{"compound": "tetragonal Rb3SeF7", "space_group": "P4/mbm, No. 127", "method": "r2SCAN", "average Bader charge of Rb [e]": 0.92, "average Bader charge of Se [e]": 2.32, "average Bader charge of F [e]": -0.72}
{"compound": "AlMoO(PO4)2", "space_group": "P4/ncc", "method": "r²SCAN+U", "in-plane (ab) hole effective mass [m_e]": 24, "c-axis hole effective mass [m_e]": 47}